DFT results

1. ZnAu₃Ca₃ [C2/m]: r2SCAN density of states at the Fermi level 0.48 per eV per atom
2. In₂ZrSb [P4mm]: r2SCAN density of states at the Fermi level 0.41 per eV per atom
3. Mn4Se5S [C2/m]: r2SCAN density of states at the Fermi level 0.28 per eV per atom
4. La₃CaSb₄ [Pm-3m]: r2SCAN+rVV10 density of states at the Fermi level 0.60 per eV per atom
5. Sr3Pt2Au2Ge4 [Immm]: r2SCAN density of states at the Fermi level 0.46 per eV per atom
6. GaInAg₄Li₂ [P4/mmm]: r2SCAN density of states at the Fermi level 0.27 per eV per atom
7. Ga₃Pd₂La [P6/mmm]: r2SCAN density of states at the Fermi level 0.38 per eV per atom
8. Ga₆ZnCa [P4/mmm]: r2SCAN density of states at the Fermi level 0.22 per eV per atom
9. Sn₅Mg₃ [P4/mmm]: r2SCAN density of states at the Fermi level 0.46 per eV per atom
10. URhGa [P-62m]: r2SCAN density of states at the Fermi level 0.78 per eV per atom
11. Al₃V₂Ti₂ [Cmmm]: r2SCAN density of states at the Fermi level 0.79 per eV per atom
12. Ho5Os4Ge10 [P4/mbm]: r2SCAN density of states at the Fermi level 0.51 per eV per atom
13. SnCuPtPd [F-43m]: r2SCAN density of states at the Fermi level 0.37 per eV per atom
14. AgAu6 [R-3]: r2SCAN density of states at the Fermi level 0.27 per eV per atom
15. Pt₃RhB [Immm]: r2SCAN density of states at the Fermi level 0.90 per eV per atom
16. Sr2Au6Al3 [R-3c]: r2SCAN density of states at the Fermi level 0.38 per eV per atom
17. Ga₆Zn₁₂Au [R-3]: r2SCAN density of states at the Fermi level 0.29 per eV per atom
18. Sc2Co2Ni15 [R-3m]: r2SCAN density of states at the Fermi level 0.96 per eV per atom
19. Pb₂Li₇ [P-3m1]: r2SCAN density of states at the Fermi level 0.22 per eV per atom
20. IrV₆Ge [Pm-3]: r2SCAN density of states at the Fermi level 0.99 per eV per atom
21. In₅RhMg₈ [I-4]: r2SCAN density of states at the Fermi level 0.34 per eV per atom
22. AgSe₃ [I4/mmm]: r2SCAN density of states at the Fermi level 0.23 per eV per atom
23. SrY2Mg9 [R-3m]: r2SCAN density of states at the Fermi level 0.74 per eV per atom
24. InCuNiHf [F-43m]: r2SCAN density of states at the Fermi level 0.38 per eV per atom
25. AuBa₂Ge₃ [Fmmm]: r2SCAN density of states at the Fermi level 0.14 per eV per atom
26. Al₂IrCo [P4/mmm]: r2SCAN density of states at the Fermi level 0.16 per eV per atom
27. Al₃ZnY₄ [Imm2]: r2SCAN density of states at the Fermi level 0.67 per eV per atom
28. SnPd₃Y₄ [Pmm2]: r2SCAN density of states at the Fermi level 0.75 per eV per atom
29. Sn₈RuLa₄ [Pmm2]: r2SCAN density of states at the Fermi level 0.64 per eV per atom
30. Sn₂Ga₃RuY₃ [P-62m]: r2SCAN density of states at the Fermi level 0.29 per eV per atom
31. Bi3Te2Se2 [C2/m]: r2SCAN+rVV10 density of states at the Fermi level 0.38 per eV per atom
32. Pd₂Si [R-3m]: r2SCAN density of states at the Fermi level 0.22 per eV per atom